Computed values

| Compound | Space group | System | Method | Remark | Result | measured |
|---|---|---|---|---|---|---|
| SrAl2ZrO6 | Imm2 | +0.8% biaxial strain in the (001) plane | GGA-PBE | - | calculated smallest direct gap 3.509 eV | - |
| Li2ClF | P4/mmm | -1.5% uniaxial strain along [100] | PBE+D3(BJ) | doubtful | lowest optical phonon at the zone centre (negative if imaginary) -214.5 cm⁻¹ | - |
| Mg2Cd3O5 | I-4m2 | - | vdW-DF-cx | - | calculated band gap 0.47 eV | - |
| GaP | R-3m | +1% biaxial strain in the (11-20) plane, other dimensions held | GGA-PBEsol | doubtful | electron effective mass 0.25 m_e | unstrained GaP (zincblende, F-43m): electron mass = 0.35 m_e |
| GaAlO3 | R32 | +0.5% biaxial strain in the (0001) plane | GGA-PBEsol | - | energy relative to the unstrained cell 0.625 meV/atom; mean in-plane stress, positive in tension 2.516 GPa | - |
| VMnNi6 | Pmm2 | - | SevenNet-0 (machine-learned potential) | - | formation energy -0.18 eV/atom | - |
| 1T-HfSe2 | - | - | HSE | - | calculated band gap 0.91 eV | band gap = 1.1 eV |
| Zr2NCl | P-6m2 | +1.2% biaxial strain in the (0001) plane | MS2 | - | density of states within about 0.2 eV of the Fermi level 0.397 states/eV per atom; mean Fermi velocity 3.935 10⁵ m/s | - |
| HfTe2 | P-3m1 | -1% biaxial strain in the (0001) plane | PBE+D3(BJ) | without LO-TO splitting | highest zone-center phonon 187 cm-1 | - |
| Y2GeSiO7 | Cm | +2% biaxial strain in the (001) plane, other dimensions held | GGA-PBEsol | - | electron effective mass 0.47 m_e | - |
| LaCu3Pt2 | P6/mmm | +1.6% uniaxial strain along [1-100] | PET-OMat-S (machine-learned potential) | - | volume 17.3 Å³/atom | - |
| SnCSi6 | R3m | - | GGA-PBE | - | shear modulus (Hill average) 57.05 GPa; Young's modulus (Hill average) 141.8 GPa; elastic constant C11 174.5 GPa; elastic constant C12 55.15 GPa; elastic constant C13 46.77 GPa; elastic constant C33 180.6 GPa | - |
| Pb2Zr2N3F3 | Pmmm | at 10 GPa | HSE | - | calculated smallest direct gap 0.290 eV | - |
| HfNiGeSi | Pm | -2.4% biaxial strain in the (001) plane | GGA-PBEsol | doubtful | energy relative to the unstrained cell 10.92 meV/atom | - |
| Ru3Si | Fm-3m | on the lattice of Fe3Si | SevenNet-l3i5 (machine-learned potential) | - | lowest optical phonon at the zone centre (negative if imaginary) 223.1 cm⁻¹ | - |
| La3Mg | Pm-3m | - | LDA | - | mean Fermi velocity 4.001 10⁵ m/s; shear modulus (Hill average) 19.43 GPa; Young's modulus (Hill average) 49.26 GPa; elastic constant C11 55.15 GPa; elastic constant C12 25.44 GPa; elastic constant C44 23.25 GPa | - |
| InVS2Se2 | P-6m2 | - | PBE+D3(BJ) | - | formation energy -0.40 eV/atom | - |
| CoCuAl2 | Cmme | -1.5% biaxial strain in the (001) plane | EAM (force field) | doubtful: it relaxed to a cell whose proportions differ from the given one's by over 8% | energy relative to the unstrained cell 3.049 meV/atom; mean in-plane stress, positive in tension -2.240 GPa | - |
| In4P2AsSb | Pmm2 | - | GGA-PBE | - | density 5.036 g/cm³; mean distance to the nearest neighbour 2.656 Å; lattice constant a 4.375 Å; lattice constant b 4.375 Å; lattice constant c 12.37 Å; mean distance from the In site to its 4 nearest neighbours 2.681 Å | - |
| YAgOS | I-4m2 | at 6 GPa | LAK | - | calculated smallest direct gap 1.882 eV | - |
| InSe | - | sheet, +1% biaxial strain in its plane | LDA | - | energy relative to the unstrained cell 1.158 meV/atom; mean in-plane stress, positive in tension 0.349 N/m | - |
| ScGe2SbSe5 | P3m1 | - | rev-vdW-DF2 | doubtful | electron effective mass 0.58 m_e | - |
| TaPt2Se6 | C2/m | - | optB88-vdW | - | formation energy -0.45 eV/atom | - |
| MgZnNF | P3m1 | - | GGA-PBEsol | - | lowest optical phonon at the zone centre (negative if imaginary) 61.22 cm⁻¹ | - |